Calculated properties

- yttrium hafnium nitride YHfN (R$\bar{3}$m): DFT-r2SCAN crystallographic density D$_x$ 8.68 g/cm3, formation energy ΔE$_{cp}$ relative to the most competing phases 92 meV atom⁻¹, cohesion energy 6.34 eV per atom, Fermi-level density of states 0.49 per eV per atom
- Zn8Ge6IrNbO24 (No. 2): r2SCAN, without spin-orbit coupling, over all directions electron effective mass m* 0.39 m0
- Pb2MgCl6 (P-3), (0001) surface: r2SCAN+rVV10 surface energy per unit area 0.1 J m-2
- palladium hafnium oxide PdHf$_{15}$O$_{32}$ (P1), (20$\bar{1}$) slab: DFT-r2SCAN surface energy per unit area 1.5 J m-2
- Ti2BiAs (P63/mmc): OFR2 crystallographic density D$_x$ 8.06 g/cm3, Fermi-level density of states 0.39 per eV per atom
- Be2GaPN4 (I-4): DD-r2SCANH with spin-orbit coupling calculated electronic band gap 6.0 eV
- sodium niobium oxide Na$_3$NbO$_4$ (P2/c): DFT-r2SCAN crystallographic density D$_x$ 3.90 g/cm3, formation energy ΔE$_{cp}$ relative to the most competing phases 8 meV atom⁻¹, cohesion energy 5.06 eV per atom [measured: Na3NbO4 (cubic): density = 3.83 g/cm³]
- scandium tantalum carbide Sc$_4$TaC$_4$ (C2/m): DFT-r2SCAN (remark: the magnetic order is undecided) largest local moment 0.07 μ_B, saturation magnetic polarisation J$_s$ 0.09 T, spin polarization ratio at the Fermi energy (absolute value) 10 %
- Cu-Be compound CuBe (Pm$\bar{3}$m): DFT-r2SCAN crystallographic density D$_x$ 6.31 g/cm3, cohesion energy 3.96 eV per atom, Fermi-level density of states 0.232 per eV per atom
- thallium yttrium oxide TlYO$_2$ (R$\bar{3}$m): DFT-r2SCAN E$_f$ -2.6 eV per atom
- Zr-Zn-Al compound ZrZnAl$_2$ (P4/mmm): DFT-r2SCAN crystallographic density D$_x$ 5.23 g/cm3, cohesion energy 4.10 eV per atom, Fermi-level density of states 0.234 per eV per atom
- (210)-oriented cubic perovskite NbO$_3$Sr surface: r2SCAN+rVV10 surface energy per unit area 1.6 J m-2